Within r2SCAN+rVV10, Au2S2SnTe (Imm2) is found to have a ΔEf of -0.06 eV/atom.

Within r2SCAN meta-GGA, Na5Hg2 intermetallic (C2/c) is found to have a volume per atom of 29.6 A^3/atom.

Within G0W0 from r2SCAN, Hf3GeO8 (I-42m) is found to have a calculated Eg,dir − Eg (G0W0, no excitonic effects) of 0.22 eV.

Within r2SCAN with the RPA's correction, a neutral platinum vacancy (VPt) in NdPt3Al2 intermetallic (P6/mmm) is found to have a Pt vacancy formation energy with RPA correction of 2.66 eV.

Cu6Al5 (Cmm2) was studied in r2SCAN meta-GGA, where its net spin moment equals 0.00 μB/atom.

Gd12Nb3O28Sb (C2/m) was studied in r2SCAN meta-GGA (remark: the magnetic order is undecided), where its net spin moment equals 0.64 μB/atom.

Within r2SCAN+rVV10, CdGe2I6 (P-31m) is found to have a theoretical density of 5.27 g/cm^3, an energy relative to competing phases of 5 meV per atom and a cohesive energy Ec of 2.46 eV/atom.

Within r2SCAN meta-GGA, Th2Ru intermetallic (I4/mcm) is found to have a net spin moment of 0.00 μB/atom.

Within r2SCAN+rVV10, titanium niobium carbide (TiNb2C2) (R-3m) is found to have a volume per atom of 12.5 A^3/atom.

Within r2SCAN meta-GGA, lanthanum niobium oxide (LaNb8O14) (Pbam) is found to have a modulus of rigidity of 106 GPa and a modulus of elasticity of 271 GPa.

Within r2SCAN meta-GGA, Pd7Au5 intermetallic (C2/m) is found to have a ΔEf of -0.09 eV/atom.

magnesium zinc oxide (Mg2ZnO3) (P-3m1) (gap: HSE06) was studied in the Bethe-Salpeter equation (on r2SCAN's bands), where its BSE binding energy of the lowest singlet exciton equals 0.463 eV, its energy offset ΔE of the lowest optically bright exciton from the lowest singlet state equals 344 meV, its energy difference ΔE between the first non-dark singlet state and the lowest singlet state equals 317 meV, its total oscillator strength f_tot of the first bright exciton equals 0.38 per nm³, its f_osc (first bright exciton, optimal polarization) equals 1.1 per nm³ and its singlet–triplet energy gap ΔEST equals 84.6 meV.